isolated neutral Rh–Au atom pair, lowest-lying state found, measured from the free-atom dissociation limit by scalar-relativistic CCSD(T) (remark: not checked against measurements) => V(r = 1.5 Å) 28.45 eV, V(r = 1.6 Å) 17.63 eV, V(r = 1.8 Å) 5.774 eV, V(r = 2 Å) 0.716 eV, V(r = 2.2 Å) -1.471 eV, V(r = 2.4 Å) -2.188 eV